DFT (r2SCAN) run on MgLaSb2 (space group P4/nmm), neutral Sb vacancy (4-fold site), 32-atom cell, from the pure elements finished: defect formation enthalpy ΔHf = 2.91 eV
DFT-PBEsol run on Cu2HfS3 (1 1 0) surface (space group #12), 10.8 Å film finished: CBM depth below vacuum = 4.62 eV